crystal, space group, functional, result
FeZrI6, P-31m, r²SCAN+U+rVV10, principal EFG component V_zz at the I site -25.0 ×10²¹ V/m²; η_Q(I) 0.61; magnitude of e²qQ/h at the I site 416 MHz; maximum iodine nuclear quadrupole resonance (NQR) frequency 117 MHz
YbRu2Ge2, I4/mmm, DFT (r2SCAN), avg. Im ε_inter for λ from 800 to 2500 nm 25
orthorhombic Pu₃O₈, "Cmcm, #63", DFT (r2SCAN), E_hull 110 meV/atom; energy of cohesion 5.77 eV atom⁻¹; calculated density 8.47 g/cm³; SOC-corrected formation energy -2.908 eV atom⁻¹
monoclinic Y₆SnBi₂Te₃, "C2/m, #12", r²SCAN+rVV10, real dielectric function ε_1(633 nm) 8.2; imaginary part of the dielectric function at 633 nm 9.1
monoclinic Au₄GaSn₂Sb, "P2/m, #10", DFT (r2SCAN), "CIE 1976 lightness 92; CIE 1976 a* coordinate -1; CIELAB yellow-blue coordinate b* -1; CIE 1976 a,b chroma 1"
Li2FeIn(P2O7)2, P1, r²SCAN+U, maximum integrated spin magnetization within an atomic sphere 4.05 Bohr magnetons
PbMgHg2F8, P2/m, DFT (r2SCAN), calculated band gap 2.83 eV
monoclinic PaSBr₃, "C2/m, #12", r²SCAN+rVV10, "m* of holes at 2° from the a-axis 1.1 mₑ; b-axis hole mass m_h,b 2.4 mₑ; hole effective mass at 2° from the normal to the ab plane 10 mₑ"
hexagonal U₂Al₃C₄, "P6₃/mmc, #194", DFT (r2SCAN), reflectivity for light of wavelength 450 nm 36 %; reflectivity for light of wavelength 550 nm 40 %; reflectivity for light of wavelength 633 nm 36 %; reflectivity for light of wavelength 650 nm 36 %
LuZn3GaO6, R3m, DFT (r2SCAN), effective hole mass parallel to the ab plane 1.5 mₑ
monoclinic AgPdSn₂F₁₁, "C2/m, #12", r²SCAN shifted to the HSE06 gap, calculated absorption onset energy minus bandgap 0.10 eV; lowest photon energy with direct absorption coefficient α_dir ≥ 10 μm⁻¹ 4.37 eV; α_dir(589 nm) 0.00 per μm; photovoltaic efficiency limit of a 0.5 μm film from direct optical transitions 9.1 %
triclinic C₁₄H₁₄CuN₂O₆, "P1̄, #2", r²SCAN+rVV10, average partial charge on nitrogen by Bader partitioning -1.32 e; average partial charge on hydrogen by Bader partitioning 0.16 e; average partial charge on copper by Bader partitioning 1.21 e; average partial charge on carbon by Bader partitioning 0.46 e; average partial charge on oxygen by Bader partitioning -1.22 e
Sr3Au9In2, Immm, DFT (r2SCAN), bare Drude plasma energy 4.30 eV; lowest principal unscreened plasma frequency 3.68 eV; plasmonic FOM (−Re ε/Im ε) at 633 nm 0.90; solar absorptivity of the opaque material 31 %; VLT (10 nm film) 33 %; spectral width of the indefinite-permittivity range 0.00 eV
monoclinic KLiTiS₃, "C2/c, #15", DFT (r2SCAN), m_e* 1.70 mₑ
PdSe2Cl6, C2/c, r²SCAN+rVV10, principal EFG component V_zz at the Se site -64.9 ×10²¹ V/m²; η_Q(Se) 0.24
rhombohedral BaCu, "R3̄m, #166", r²SCAN+rVV10, mean Bader atomic volume of barium 45.6 Å3; mean Bader atomic volume of copper 24.0 Å3
tetragonal Sc₅Zn₂Bi, "I4/mcm, #140", DFT (r2SCAN), Bi 6p orbital occupancy per atom 4.0; Bi 6p-band center vs. E_F (occupied states) -3.41 eV
ZrNiRhSi2, I-4m2, DFT (r2SCAN), Zr 4d orbital occupancy per atom 3.1; Zr 4d-band center vs. E_F (occupied states) -2.64 eV; Ni 3d orbital occupancy per atom 8.9; Ni 3d-band center vs. E_F (occupied states) -2.55 eV; Rh 4d orbital occupancy per atom 8.4; Rh 4d-band center vs. E_F (occupied states) -3.69 eV
rhombohedral Cs₂LiInCl₆, "R3̄m, #166", r²SCAN+rVV10 shifted to the HSE06 gap, lowest photon energy with direct absorption coefficient α_dir ≥ 1 μm⁻¹ 5.12 eV; calculated absorption onset energy minus bandgap 0.29 eV; lowest photon energy with direct absorption coefficient α_dir ≥ 10 μm⁻¹ 5.52 eV; α_dir(589 nm) 0.00 per μm; photovoltaic efficiency limit of a 0.5 μm film from direct optical transitions 0.0 %
ZnGa12Al7, R-3, DFT (r2SCAN), average partial charge on zinc by Bader partitioning -0.25 e; average partial charge on gallium by Bader partitioning -0.34 e; average partial charge on aluminum by Bader partitioning 0.63 e
rhombohedral Sb₈Se₉, "R3̄m, #166", r²SCAN+rVV10, mean Bader atomic volume of antimony 25.1 Å3; mean Bader atomic volume of selenium 30.2 Å3
monoclinic YScC, "P2₁/m, #11", r²SCAN+rVV10, shear elastic modulus 34.6 GPa; Young's modulus 89.2 GPa; Poisson's ratio ν 0.29; calculated density 3.95 g/cm³; inverse volume compressibility 69.0 GPa; universal anisotropy index A^U 3.9
tetragonal FeCo₃Al₂, "P4/mmm, #123", r²SCAN+SOC, spin magnetization 0.89 T
tetragonal TaNi₁₄Si, "P4/mmm, #123", DFT (r2SCAN), magnetic moment per atom 0.38 μB per atom